Within BEEF-vdW, a (100) surface slab of IrNi4 (~8 Å slab cut parallel to {310} of the cubic parent structure, with Pt occupying the outermost Ni sites) is found to have a density of states within about 0.2 eV of the Fermi level of 1.513 states/eV per atom, a spin polarisation near the Fermi level of -24.10 % and a largest spin moment on one atom of 0.706 μB. NiAg2Al4(100) surface (space group I4mm, #107) (slab thickness = 5.7 Å) was studied in DFT-PBEsol (remark: doubtful: the cells may differ in a second way, such as a distortion that only some of them made, so their differences needn't come from the stated change), where its density of states within about 0.2 eV of the Fermi level equals 0.366 states/eV per atom. WPd2Ag(110) surface (space group P4/mmm, #123) (slab thickness = 5.9 Å) was studied in r2SCAN+D3(BJ)-ATM, where its density of states within about 0.2 eV of the Fermi level equals 0.478 states/eV per atom. Within OFR2, LaYAgAl (space group F-43m) is found to have a density of states within about 0.2 eV of the Fermi level of 0.931 states/eV per atom and a mean Fermi velocity of 2.194 10⁵ m/s. Ir2CoAl4(0001) surface (space group R-3m, #166) (slab thickness = 13.3 Å) was studied in DFT-PBEsol, where its density of states within about 0.2 eV of the Fermi level equals 0.513 states/eV per atom. Within HISS, the (311) surface of Pt3Al (space group Pm-3m) (5.8 Å film) is found to have a density of states within about 0.2 eV of the Fermi level of 0.444 states/eV per atom. Within optB88-vdW, SrMgZnGa2 (space group I-4m2) is found to have a density of states within about 0.2 eV of the Fermi level of 0.399 states/eV per atom. Within OFR2, the (311) surface of Au (space group Im-3m) (12.2 Å film) is found to have a density of states within about 0.2 eV of the Fermi level of 0.279 states/eV per atom. Within r2SCAN+SOC, TiGe(001) surface (space group Cmcm, #63) (slab thickness = 5.5 Å) is found to have a density of states within about 0.2 eV of the Fermi level of 0.374 states/eV per atom. The (110) surface of SrMoF6 (space group Fm-3m) (9.2 Å film) was studied in DFT-PBEsol, where its density of states within about 0.2 eV of the Fermi level equals 0.619 states/eV per atom, its spin polarisation near the Fermi level equals 100 % and its largest spin moment on one atom equals 1.530 μB. WC-type HfS(11-20) surface (slab thickness = 8.4 Å) was studied in DFT-PBEsol, where its density of states within about 0.2 eV of the Fermi level equals 0.745 states/eV per atom. MnP-type NiSi(001) surface (slab thickness = 13.8 Å) was studied in DFT-r2SCAN, where its density of states within about 0.2 eV of the Fermi level equals 0.377 states/eV per atom. Pd2NiSn4(10-11) surface (space group R-3m, #166) (slab thickness = 14.4 Å) was studied in DFT-HSE06, where its density of states within about 0.2 eV of the Fermi level equals 0.374 states/eV per atom. A (001) surface slab of Ag4Cu5 (slab thickness ca. 12 Å, Miller indices {531} referred to the underlying cubic lattice) was studied in DFT-PBEsol, where its density of states within about 0.2 eV of the Fermi level equals 0.299 states/eV per atom. Within DFT-HSE06, the (11-20) surface of LaAu4AgGa2 (space group R-3m) (4.4 Å film) (remark: doubtful) is found to have a density of states within about 0.2 eV of the Fermi level of 0.544 states/eV per atom. CoPtPdNi(100) surface (space group I-4m2, #119) (slab thickness = 5.6 Å) was studied in DFT-HSE06, where its density of states within about 0.2 eV of the Fermi level equals 0.283 states/eV per atom and its largest spin moment on one atom equals 2.562 μB.